crystal & space group & case & theory & remark & E$_f$ [eV] \\
\hline
trigonal MoW$_2$Se$_2$Te$_4$ & P3m1, trigonal & neutral Te$_{\mathrm{Se}}$ defect (site 1 of 2), 36-atom cell, from the pure elements & r²SCAN+rVV10 & - & 0.65 \\
orthorhombic Pt$_5$RhY$_2$ & Pbam, orthorhombic & neutral H$_{\mathrm{i}}$ defect, 32-atom cell, from the pure elements & N12 & doubtful: it includes the strain energy of another functional's geometry & -0.16 \\
orthorhombic InSc$_4$S$_2$ & Cmcm, orthorhombic & neutral V$_{\mathrm{In}}$ defect, 28-atom cell, from the pure elements & r2SCAN meta-GGA & - & 2.43 \\
Cd4SSe3 & P3m1 & neutral S vacancy (site 1 of 2), 48-atom cell, from the pure elements & r2SCAN meta-GGA & - & 3.18 \\
monoclinic Ge$_{11}$Si & Pm, monoclinic & neutral V$_{\mathrm{Ge}}$ defect (site 3 of 11), 48-atom cell, Si-rich & DFT-LDA & doubtful: it includes the strain energy of another functional's geometry & 2.80 \\
monoclinic Hg$_5$CdSTe$_5$ & Cm, monoclinic & neutral Cd$_{\mathrm{i}}$ defect, 36-atom cell, from the pure elements & optPBE-vdW & doubtful: it includes the strain energy of another functional's geometry & 0.80 \\
H2MnAsO5 & C2/c & neutral As-on-Mn antisite, 36-atom cell, from the pure elements & r²SCAN+rVV10 & not the ground state & 4.02 \\
orthorhombic CdPb$_2$S$_3$ & Immm, orthorhombic & neutral V$_{\mathrm{Cd}}$ defect, 30-atom cell, from the pure elements & DFT (PBEsol) & - & 1.97 \\
Nb2Ru3Ni3Al4 & P1 & neutral Ru-on-Ni antisite (site 2 of 3), 36-atom cell, from the pure elements & MACE-MPA-0 (machine-learned potential) & - & -0.36 \\
orthorhombic ZnCdGeO$_4$ & Cmcm, orthorhombic & neutral Zn$_{\mathrm{Cd}}$ defect, 28-atom cell, from the pure elements & HSE06 hybrid DFT & - & -0.19 \\
monoclinic Ta$_3$Ti$_5$C$_4$ & Cm, monoclinic & neutral V$_{\mathrm{Ta}}$ defect (site 1 of 3), 24-atom cell, from the pure elements & r²SCAN+SOC & - & 4.14 \\
trigonal ZnSrLiF$_6$ & P312, trigonal & neutral Li$_{\mathrm{i}}$ defect, 27-atom cell, from the pure elements & PET-MAD-S 1.6 (machine-learned potential) & - & -6.07 \\